Computed values

At the r2SCAN level, ordered Hf0.25Zr0.75P (space group Pm-3m, #221) shows a real part ε_1 of the complex permittivity for 633 nm light of -0.79 and an imaginary part of the dielectric constant at a wavelength of 633 nm of 6.8.